| Formula | Case | Theory | Remark | Result |
|---|---|---|---|---|
| NH2(ads) → NH(ads) + H(ads) on Ru(10-15) with a preadsorbed NH density of 8.9 nm⁻² | in-plane cell area 1.35 nm² | rev-vdW-DF2 | this method missed its lab check on clean surfaces' barriers; the layer rearranges into a higher form than its reference, and a lower one may exist | reverse activation barrier from the separately adsorbed products 1.17 eV |
| Si2H6* → 2 SiH3* reaction on silicon-terminated Mo3Si(110) carrying a 3.7 nm⁻² PF3 precoverage | in-plane cell area 1.35 nm² | RPBE//rev-vdW-DF2 | the layer rearranges into a higher form than its reference, and a lower one may exist; the saddle is mainly another motion than the bond's breaking | reverse activation barrier from the separately adsorbed products 0.75 eV; energy of the transition state relative to the gas-phase reactant 0.57 eV |
| the reaction Si3H8* + Cl* → SiH3SiH2SiH2* + HCl* on Ni/Si-terminated NiSi(111) precovered with 6.9 Cl per nm² | 1.16 nm² cell | RPBE//rev-vdW-DF2 | the surface itself rearranges | reverse activation barrier from the separately adsorbed products 1.27 eV |
| loss of one H atom from adsorbed CH3OH to the Ir(111) surface, leaving CH3O* and H*, at a CH2CHCH2 precoverage of 2.9 per nm² | in-plane cell area 1.03 nm² | RPBE//rev-vdW-DF2 | - | reverse activation barrier from the separately adsorbed products 0.41 eV |
| the reaction SiH2I2* → SiHI2* + H* on Ni-terminated δ-Ni2Si(100) (axes b < a < c) precovered with 2.9 PF3 per nm² | 1.05 nm² cell | optB88-vdW//rev-vdW-DF2 | the same calculation in rev-vdW-DF2 missed its lab check on clean surfaces' barriers; the layer rearranges into a higher form than its reference, and a lower one may exist | reverse activation barrier from the separately adsorbed products 0.34 eV; energy of the transition state relative to the gas-phase reactant -2.13 eV; energy of the transition state less that on the clean surface, both relative to the gas 0.15 eV |
| transfer of one hydrogen atom from Si3H8* to the surface, leaving SiH3SiHSiH3*, on CoSi(100) (Co/Si-terminated, 3.4 preadsorbed CO/nm²) | in-plane cell area 1.17 nm² | RPBE//rev-vdW-DF2 | an adsorbate has partly split; the barrier may be too low, as DFT didn't follow the whole path; the top lies below the separated reactants or products | reverse activation barrier from the separately adsorbed products 0.85 eV |
| H2O* + I* → HI* + OH* on Mo(321) predosed to 6.3 I per nm² | in-plane cell area 1.11 nm² | RPBE//rev-vdW-DF2 | an adsorbed state may be short-lived | reverse activation barrier from the separately adsorbed products 0.81 eV |